* tetragonal P42/nmc ZrO2 (100) film sandwiched between Mo(110) electrodes under short-circuit conditions, 8 cation planes thick, clamped to the polar phase's lattice, pseudocubic indices, fourfold axis in the plane along the polar phase's long axis, bcc Mo strained to fit the film, abrupt single-domain model: r²SCAN+rVV10 (remark: not checked against measurements) out-of-plane zero-field polarization of the structure at the film center, relative to cubic fluorite 0.1 μC cm⁻², electric displacement field at the center of the film 0.1 μC cm⁻², out-of-plane strain ε33 at the film's midplane (reference: bulk at the same in-plane lattice) 0.1 %
* the reaction AlH3I* + TiI3* → TiHI3* + AlH2I* on Al-terminated γ-TiAl(110): rev-vdW-DF2 (remark: this method puts whole depositions too far uphill; a bond is so stretched that an adsorbate may be little more than its pieces) reaction energy relative to isolated adsorbed species, without coadsorbate interactions -0.21 eV
* a free-standing (001) film of 6 cation layers cut from polar orthorhombic (Pca21) HfO2, polar axis c, 1×2 cell, with 2 × (OH⁻ added on the positive face and H⁺ added on the negative face), doped with 2 Dy for Hf and 1 O vacancy per 52 Å² cell, dopants in the outermost cation layer at the polarization's positive face: LDA on r²SCAN+rVV10 geometries (remark: not checked against measurements; includes a lasting rearrangement of the host; sensitive to the arrangement of H) doping-induced change in the vacuum level difference (positive polar surface minus negative polar surface) 0.03 eV
* pseudomorphic Ir on Cu(111): rev-vdW-DF2 (remark: the same calculation in r2SCAN+rVV10 missed its lab check on wetting; a stack has a lower form in a 2×2 cell) formation energy per atom of monolayer 2 relative to the unstrained bulk metal 0.59 eV, formation energy per atom of monolayer 3 relative to the unstrained bulk metal 0.37 eV
* the gas-phase dissociative electron attachment e⁻ + InH3(PH3) → InH2(PH3) + H⁻: CCSD(T)//ωB97X-D3(BJ) (remark: not checked against measurements) thermochemical threshold Eth(0 K) 2.38 eV
* IrAl intermetallic (Pm-3m), antiphase domain boundary on (112), R = 1/2[11-1], after in-plane sliding away from the ideal structure: r²SCAN (remark: this method missed its lab check) fault energy per unit area 1131 mJ/m²
* gaseous SOI2, name: diiodooxosulfur: ωB97M-V without VV10//ωB97X-D3(BJ) (remark: not checked against measurements) static isotropic electronic polarizability α_iso 15.3 Å^3
* reaction Ru(EtCp)(dmpd)* → Ru(cyclo[C(CHCH3)CHCHCHCH])(dmpd)* + H* on Ru(0001) precovered with 1.3 (EtCp) per nm², 1.59 nm² cell, dmpd: 2,4-dimethylpentadienyl: harmonic transition-state theory on RPBE//rev-vdW-DF2 (remark: any barrier to entering the layer is left out; may be too fast, as any rise to the separated fragments isn't counted) log10 γ (reaction probability per gas-phase collision with the surface, no blocking by the layer, 300 °C) -19.3
* neutral Ne atom interacting with a neutral Ir atom in vacuum, lowest-energy state found, μ > 0 for Ir(δ+) polarity: scalar-relativistic r²SCAN electric dipole moment at an internuclear distance of 2 Å -2.01 D, electric dipole moment at an internuclear distance of 2.2 Å -1.45 D, electric dipole moment at an internuclear distance of 2.4 Å -1.01 D, electric dipole moment at an internuclear distance of 2.6 Å -0.68 D, electric dipole moment at an internuclear distance of 2.8 Å -0.45 D
* tetragonal SnO, Li interstitial: HSE06 shortest Li–O bond length, q = +1 2.14 Å
* intact N2 molecule in the interstitial space of amorphous In–Ga–Zn oxide (In/Ga/Zn = 3/1/2), relative to N2 in the gas phase, for EF at the conduction band minimum: r²SCAN (remark: a learned potential made the glass; not checked against measurements; without dispersion) standard deviation among sites neighboring voids of the formation energy of the defect with charge 0 0.67 eV
* SiH2CH3_ad → SiHCH3_ad + H_ad on δ-Ni2Si (100) (Ni-terminated, axes b < a < c): RPBE//rev-vdW-DF2 (remark: the top lies below the separated reactants or products) activation energy (Ea) relative to the adsorbed reactant state 0.33 eV
* clean Ge(001)-(2×1) apart from the reaction site, reaction GeH3* → GeH2* + H* (decomposition of an adsorbed fragment; the group's H moves to a surface Ge atom that is bonded to its site, and its Ge atom bonds to a surface Ge atom that is bonded to its site) at neighbouring atoms of two dimers in one row (Ge-GeH3 and Ge-H), A = 2.56 nm² per surface cell: RPBE//r²SCAN+rVV10 (remark: not checked against measurements) reaction energy into the product at the optimal site identified -0.12 eV
* dissociation of gaseous Al(AsH3) into Al and AsH3: CCSD(T)//ωB97X-D3(BJ) (remark: not checked against measurements) 0 K bond dissociation energy 0.18 eV
* aqueous-phase reaction of OH⁻ with SiH2(OH)-SiH2OH (Si cluster model) that breaks the Si-Si bond, extra explicit waters: 3, etchant: 1 M, mechanism: associative: ωB97M-V/C-PCM//B3LYP-D4 (remark: this method missed its lab check; the change with temperature is unreliable) base-10 logarithm of the per-bond Eyring rate in s⁻¹ at 80 °C and an etchant concentration of 1 mol L⁻¹ 6.8
* one Mg atom on free-standing graphene with a divacancy whose 4 rim atoms are replaced by O: HSE06+rVV10 on r²SCAN+rVV10 geometries (remark: not checked against measurements; the top is a crossing of two electronic states; may not be converged; leaving the opening costs more) permeation barrier across the sheet, referenced to the landing site 0.08 eV
* cobalt silicide (CoSi) (P2_13), V_Si–C complex, C–Co coordination number 7, E_f(V_Si) included, reference states: diamond and elemental Si: RPBE on rescaled r²SCAN geometries (remark: not checked against measurements) E_sol (no ZPE) 3.79 eV
* amorphous HfO2 surface with an OH density of 6.7 nm⁻², reaction O-H* + Hf(NMe2)4 → O-Hf(NMe2)3* + HNMe2 (Hf(NMe2)4 = tetrakis(dimethylamido)hafnium) at a full inhibitor layer of methanesulfonic acid (bound by MeSO3H + OH* → CH3SO3* + H2O; 4.2 per nm²), less one molecule per cell,, 10 Pa gas pressure, 1.19 nm² cell: transition-state theory on ωB97M-V//r²SCAN+rVV10 (remark: not checked against measurements; an unconfirmed saddle; one patch of a glass that a learned potential made; the reference layer relaxed to a lower form; the separated products may be too high; with estimated vibrations) log10 of the net turnover frequency in s⁻¹ at 150 °C, neglecting competing reactions 0.3, log10 of the net turnover frequency in s⁻¹ at 250 °C, neglecting competing reactions -1.2, log10 of the net turnover frequency in s⁻¹ at 350 °C, neglecting competing reactions -2.2
* In_Si defect 2.5 Å beneath the Ni/Si-terminated (111) surface of NiSi, c > a > b cell setting: RPBE on rescaled rev-vdW-DF2 geometries (remark: the same calculation in rev-vdW-DF2 missed its lab check on pure metals) energy change on replacing one silicon atom with indium drawn from gaseous InH3 less 3/2 H2, the removed atom going to solid silicon -0.39 eV, energy of segregation from the corresponding site 4.9 Å deep to this site (negative if favorable) -0.01 eV
* gaseous ZrF4(PH3)⁻, doublet, anion of: tetrafluoro(phosphine)zirconium: ωB97X-D3(BJ) widest F–Zr–P angle 147 deg
* non-crystalline Sn-Zn oxide with Sn and Zn in a 1:2 molar ratio: DD-PBE0 (remark: a learned potential made the glass; not checked against measurements; larger cells give narrower gaps) calculated band gap counting localised tail states as part of the bands 3.26 eV
* α-quartz SiO2 (P3_221), O interstitial complexed with an O interstitial, ground-state configuration in each charge state: r²SCAN (remark: not checked against measurements) relaxation volume for q = -2, EF at the VBM 35.9 Å^3, Ω_rel for q = -2 with EF at the conduction-band minimum 6.1 Å^3, ∂E^f/∂ε_biax, (001) plane, tensile ε > 0, q = -2, EF = VBM -168 meV/%, dE_f/dε for uniaxial stress ∥ [100] (ε > 0 in tension, q = -2, EF = E_VBM, min. over orientations) -110 meV/%, strain coefficient of the formation energy (tension positive) for uniaxial loading along [100] with free lateral relaxation, most positive over orientations, charge -2, Fermi level at EV -43 meV/%
* interstitial hydrogen near the interfaces of Si3N4 with the two polar faces of Al0.25Ga0.75N, 5.0 Å into the amorphous Si3N4 from interface 1, the metal face, (0001), of Al0.25Ga0.75N against Si3N4, bonded to 1 N at charge +1, bonded to 1 Si at charge -1: HISS (remark: one site in one model; one charge is only metastable; its depth differs with its charge; the same calculation in HSE06 missed its lab check) +1/0 CTL relative to the Al0.25Ga0.75N VBM 5.45 eV
* hexagonal GaN, B-for-Ga substitution complexed with a Zn-for-Ga substitution, charge -1, C1 symmetry, local vibrational mode: the 3rd highest of 8: r²SCAN (remark: may lie within the host's longitudinal optical band) fractional contribution of the defect's boron atom to the kinetic energy of the mode 0.27, squared amplitude of the normalised mass-weighted eigenvector on one N atom at a distance of 1.70 Å from the defect B 0.13, squared amplitude of the normalised mass-weighted eigenvector on one N atom at a distance of 1.68 Å from the defect B 0.10, fraction of the mode's kinetic energy on a nearby N atom (larger contribution of 2 such atoms) 0.08, squared amplitude of the normalised mass-weighted eigenvector on one N atom at a distance of 1.60 Å from the defect B 0.07, squared amplitude of the normalized mass-weighted eigenvector on a nearby N atom (smaller value of 2 such atoms) 0.03